compound & case & functional & remark & result \\
\hline
polar orthorhombic (Pca21) ZrO2 with Te on 6.25% of the cation sites & stress-free, one quasi-random Zr30Te2O64 cell, uniform polarization reversal with oxygen crossing the cation planes, through Pbcm & DFT-LDA & the same calculation in r2SCAN+rVV10 missed its lab check; real films switch at far lower fields & forward intrinsic coercive field (maximum-slope estimate from the switching path) 16.0 MV/cm; backward-switching intrinsic E$_c$, from the steepest gradient of the energy–polarization path 15.5 MV/cm \\
bare TiN(100) & reaction MoF6 → MoF5* + F* at a full inhibitor layer of bis(dimethylamino)dimethylsilane (bound by SiMe2(NMe2)2 → SiC4H12N* + C2H6N*; 1.1 per nm²), 1.78 nm² cell, gas at 10 Pa & transition-state theory on rev-vdW-DF2//r2SCAN+rVV10 & not checked against measurements; from a constrained structure, not a true saddle; its electronic state is in doubt; with estimated vibrations & log10 of the net rate per site in s⁻¹ at 250 °C, for this reaction in the absence of competing ones 4.2; log10 of the net rate per site in s⁻¹ at 400 °C, for this reaction in the absence of competing ones 4.1; log10 of the net rate per site in s⁻¹ at 550 °C, for this reaction in the absence of competing ones 4.1 \\
Σ37 (743)[-111] symmetric tilt grain boundary in CsCl-type NiAl & - & LAK + Landauer transport & the same calculation in r2SCAN missed its lab check on pure metals' clean boundaries; a lower structure may exist; may depend on the cell's size & area-specific resistance 0.462 fΩ m²; average electron reflection coefficient 32.5 %; Landauer–Büttiker conductance per unit area 0.7049 ×10¹⁵ S/m² \\
Si(100)-(2×1), with one F on each dimer atom & etch step (*Si)2(*SiF)SiF + F2(g) → (*Si)(*SiF)SiF2 + *SiF (F2 breaking the Si-Si back bond; doped with As; As in place of a subsurface Si, two bonds from the site), 1.18 nm² cell & r2SCAN+rVV10 & a state is metallic, and so sensitive to the k-mesh; for very heavy doping, and the dopant's effect is uncertain by about 0.1 eV & length of the new Si-F bond in the product (shorter of two) 1.58 Å; length of the new Si-F bond in the product (longer of two) 1.63 Å \\
reaction Ta(N(CH3)2)5(g) + Si2H6(g) → TaSi2(s) + 5 CH3NCH2(g) + 11/2 H2(g) & - & ωB97M(2) with measured sublimation enthalpies and rev-vdW-DF2's formation energy of the solid & the same calculation in ωB97M-V missed its lab check & Δ$_r$H(298 K) 4.73 eV \\
a single Ru adatom on Co(0001) with Cr in a quarter of its top layer & - & r2SCAN+rVV10 & not checked against measurements; functionals disagree on its spin; the added element's arrangement is assumed & surface migration energy by the hopping mechanism, easiest direction 0.643 eV \\
InGaZnO$_4$ with an amorphous structure & reaction Ga-O + HF → Ga-F + H-O of one molecule with one Ga-O bond, local geometry of one site picked for a low-energy final state: 1.89 Å bond from the attacked Ga (5 O ligands) to the leaving O (bound to 2 Ga and 1 Zn, angles to the bond 96° and 149°) & PBE0-D3(BJ) on r2SCAN+rVV10 geometries & a learned potential made the glass & calculated band gap E$_g$ at Γ of the pristine host (no molecule present) 3.24 eV \\
the transition state for diffusion of O into the Si-terminated Mo3Si(110) surface & 1.5 O atoms/nm², between its most stable site on the surface and that up to 2.15 Å deep & rev-vdW-DF2 & - & height of O relative to the top atomic plane of the clean surface -0.62 Å; r(O–nearest Mo) 1.98 Å; r(O–nearest Si) 2.21 Å; Bader charge of the oxygen atom -1.20 e \\